Simulation summary

We ran r2SCAN on SrCa2 (Pmmn) and found that its mean Bader charge (Sr) is 0.60 e and its mean Bader charge (Ca) is -0.26 e.
We ran HSE06 on NiTi3Sn2(PO4)6 (R3) and found that its sizes of the largest moments within atomic spheres (Ni) is 1.73 μB.